Calculated properties

* orthorhombic Li1 Na1 Te1 (Pnma, no. 62): r²SCAN net moment 0.0 μB/atom